Crystal; Symmetry; Theory; Excess enthalpy over a mechanical mixture of Fm3̄m CrCo₂In and Fm3̄m CrCo₂Ga [meV per atom]; Poisson's ratio from the Hill-averaged bulk and shear moduli; Polycrystalline longitudinal sound velocity [km/s]; Transverse elastic wave velocity in the polycrystal [km/s]; θ_D^el [K]
Cr₃Co₆InGa₂; Immm; GGA-PBEsol; 6.590; 0.341; 5.945; 2.923; 430.0